First-principles data

- gaseous GaCl2(NSi2H6), name: dichloro(disilylamido)gallium: G0W0@ωB97X-D3(BJ)//ωB97X-D3(BJ) (remark: not checked against measurements) binding energy of occupied level 14 (counted from the highest, with levels of like energy grouped) 18.7 eV, binding energy of occupied level 15 (counted from the highest, with levels of like energy grouped) 24.8 eV, binding energy of occupied level 16 (counted from the highest, with levels of like energy grouped) 25.2 eV, binding energy of occupied level 17 (counted from the highest, with levels of like energy grouped) 25.9 eV, binding energy of occupied level 18 (counted from the highest, with levels of like energy grouped) 27.8 eV, binding energy of occupied level 19 (counted from the highest, with levels of like energy grouped) 27.8 eV